Simulation summary

[r2SCAN ΔSCF on r2SCAN+rVV10 geometries] pristine Pt(111), surface Pt atom (bonded to H and 9 Pt; 0.1 Å above the adsorbate-free surface's top heavy atom; one of 3 alike) beside the adsorbed product of the step OMe* → H2C=O* + H* (earlier: OMe is adsorbed alone), adsorbed at a surface density of 0.94 × 10¹⁴ per cm² (remark: the program warned about the relaxation's electronic state; the product may have lower forms): Pt 4f7/2 binding energy (referenced to the Fermi level, calibrated to one measured line) = 70.91 eV, Pt 4f7/2 core-level shift with respect to the substrate line = -0.15 eV, initial-state Pt 4f7/2 chemical shift referenced to the substrate signal = -0.35 eV, screening component of the substrate-referenced platinum 4f7/2 binding-energy shift = 0.20 eV